First-principles data

When NbRhPt3 (Cmcm) is calculated with PBEsol, the lowest optical phonon frequency at Γ (imaginary shown as negative) is 74.88 cm^-1.
When Co5Pt6Ni (Immm) is calculated with PBEsol, the lowest optical phonon frequency at Γ (imaginary shown as negative) is 96.97 cm^-1.
When tetragonal NiCuAl (I4mm, no. 107) is calculated with PBEsol, the lowest optical phonon frequency at Γ (imaginary shown as negative) is 204.5 cm^-1.
We ran PBEsol on rhombohedral MgHfSn2 (R-3m, no. 166) and found that its lowest optical phonon frequency at Γ (imaginary shown as negative) is 62.23 cm^-1.
When orthorhombic TaWMo4 (Cmmm, no. 65) is calculated with EAM (force field), the lowest optical phonon frequency at Γ (imaginary shown as negative) is 133.3 cm^-1.
When orthorhombic Sc2HfPd3Ge3 (Amm2, no. 38) is calculated with PBEsol, the lowest optical phonon frequency at Γ (imaginary shown as negative) is 62.35 cm^-1.
When monoclinic Sc4GeO8 (C2/m, no. 12) is calculated with rigid-ion Morse (force field), the lowest optical phonon frequency at Γ (imaginary shown as negative) is -116.8 cm^-1.
We ran PBEsol on MnAu2Ag (I-4m2) and found that its lowest optical phonon frequency at Γ (imaginary shown as negative) is 97.43 cm^-1.
We ran MACE-MPA-0 (machine-learned potential) on hexagonal Zr6Al2P (P-62m, no. 189) and found that its lowest optical phonon frequency at Γ (imaginary shown as negative) is 75.94 cm^-1.
When MgLu2TiO6 (R-3) is calculated with PBEsol, the lowest optical phonon frequency at Γ (imaginary shown as negative) is 107.1 cm^-1.
When tetragonal V4CrIr5 (P4/mmm, no. 123) is calculated with PBEsol, the lowest optical phonon frequency at Γ (imaginary shown as negative) is 52.87 cm^-1.
We ran SevenNet-l3i5 (machine-learned potential) on triclinic InSeO3F (P-1, no. 2) and found that its lowest optical phonon frequency at Γ (imaginary shown as negative) is 57.10 cm^-1.
When Cu5Ge (C2/m) is calculated with SevenNet-0 (machine-learned potential), the lowest optical phonon frequency at Γ (imaginary shown as negative) is 89.45 cm^-1.
We ran PET-OMat-S (machine-learned potential) on Sc4ZrRh (C2/m) and found that its lowest optical phonon frequency at Γ (imaginary shown as negative) is 60.88 cm^-1.
When tetragonal Sc5GaTe4 (I4/m, no. 87) is calculated with MACE-MPA-0 (machine-learned potential), the lowest optical phonon frequency at Γ (imaginary shown as negative) is 60.05 cm^-1.
When Ti4MnIr (P4/mmm) is calculated with PBEsol, the lowest optical phonon frequency at Γ (imaginary shown as negative) is 85.20 cm^-1.
When trigonal RaAs2O6 (P-31m, no. 162) is calculated with PBEsol, the lowest optical phonon frequency at Γ (imaginary shown as negative) is 81.42 cm^-1.
When SrCaPdGa (Amm2) is calculated with PBEsol, the lowest optical phonon frequency at Γ (imaginary shown as negative) is 80.26 cm^-1.
When tetragonal MoFe2Pt3 (P4/mmm, no. 123) is calculated with PBEsol, the lowest optical phonon frequency at Γ (imaginary shown as negative) is 66.18 cm^-1.
When tetragonal TaAuAg (P4/nmm, no. 129) is calculated with PBEsol, the lowest optical phonon frequency at Γ (imaginary shown as negative) is 45.09 cm^-1.
We ran MACE-MPA-0 (machine-learned potential) on monoclinic Sc2Ga3AlN6 (C2/m, no. 12) and found that its lowest optical phonon frequency at Γ (imaginary shown as negative) is 65.71 cm^-1.
When tetragonal MgPt2Al (P4/mmm, no. 123) is calculated with PBEsol, the lowest optical phonon frequency at Γ (imaginary shown as negative) is 76.23 cm^-1.
We ran PBEsol on tetragonal TlHBr2 (I4/mcm, no. 140) and found that its lowest optical phonon frequency at Γ (imaginary shown as negative) is 22.03 cm^-1.
We ran SevenNet-0 (machine-learned potential) on hexagonal ordered Cs0.5Rb0.5YSe2 (P-6m2, no. 187) and found that its lowest optical phonon frequency at Γ (imaginary shown as negative) is 30.45 cm^-1.